First-principles data

compound & symmetry & case & theory & result \\
\hline
YCe$_3$O & Pm$\bar{3}$m & 0.5 GPa & DFT-r2SCAN & lowest optical phonon at the zone centre (negative if imaginary) 96.50 cm⁻¹ \\
Na$_2$FrAsS$_4$ & I$\bar{4}$2m & under biaxial strain of +0.75% in the (100) plane & DFT-PBEsol & lowest optical phonon at the zone centre (negative if imaginary) 40.89 cm⁻¹; mean electronic relative permittivity 3.956; long-wavelength refractive index (mean over directions) 1.989 \\
Ga3AlN4 & R3m & - & GFN1-xTB (tight binding) & lowest optical phonon at the zone centre (negative if imaginary) 74.48 cm⁻¹ \\
Y$_2$H$_2$SeS$_3$ & Pm & - & HSE06+D3(BJ) & lowest optical phonon at the zone centre (negative if imaginary) 56.09 cm⁻¹ \\
half-Heusler PtHfGe & - & - & PET-OMat-S (machine-learned potential) & lowest optical phonon at the zone centre (negative if imaginary) 161.1 cm⁻¹; mean lattice thermal conductivity at 300 K 13.91 W/(m K); mean lattice thermal conductivity at 300 K with a single isotope of each element 14.23 W/(m K) \\
BiLi$_2$NaCl$_6$ & R3 & - & DFT-r2SCAN & lowest optical phonon at the zone centre (negative if imaginary) 76.75 cm⁻¹ \\
Ta$_{2}$CrFe & Fm$\bar{3}$m, No. 225 & (001)-plane biaxial strain: +2% & DFT-HSE06 & lowest optical phonon at the zone centre (negative if imaginary) 157.2 cm⁻¹ \\
ordered YGa$_{0.5}$Al$_{0.5}$ & P4/mmm & - & DFT-HSE06 & lowest optical phonon at the zone centre (negative if imaginary) 111.4 cm⁻¹ \\
ordered W$_{0.5}$Mo$_{0.5}$Si$_{0.5}$Ge$_{1.5}$ & Cm & - & DFT-PBEsol & lowest optical phonon at the zone centre (negative if imaginary) 125.7 cm⁻¹ \\
Al$_3$SnGd & I4mm & - & HSE03 & lowest optical phonon at the zone centre (negative if imaginary) 70.20 cm⁻¹ \\
ZnPb$_3$Se$_2$Te$_2$ & R$\bar{3}$m & - & GFN1-xTB (tight binding) & lowest optical phonon at the zone centre (negative if imaginary) -28.96 cm⁻¹ \\
Ti$_7$Ge & Pm$\bar{3}$ & - & DFT-PBEsol & lowest optical phonon at the zone centre (negative if imaginary) 90.46 cm⁻¹ \\